Calculated properties

| formula | space group | functional | field gradient Vzz (Y) [×10²¹ V/m²] | field gradient's asymmetry (Y) | field gradient Vzz (Ag) [×10²¹ V/m²] | field gradient's asymmetry (Ag) |
|---|---|---|---|---|---|---|
| Al₃Ag₂Y₂ | C2/m, no. 12 | DFT-r2SCAN | 2.50 | 0.88 | 5.16 | 0.60 |